compound, method, G_H [GPa], Young's modulus E in the Hill approximation [GPa], C11 [GPa], C12 [GPa], C44 [GPa], Poisson's ratio (Voigt–Reuss–Hill average), lab value
B1 lead(II) selenide, LDA, 31.56, 80.07, 147.7, 12.63, 17.91, 0.269, "shear modulus = 25.4 GPa, Young's modulus = 66.9 GPa (clausthalite), C11 = 124 GPa (300 K), C12 = 19.8 GPa (rock salt, 195.8 K), C44 = 15.53 GPa (cubic, single crystal, 298 K), Poisson's ratio = 0.28"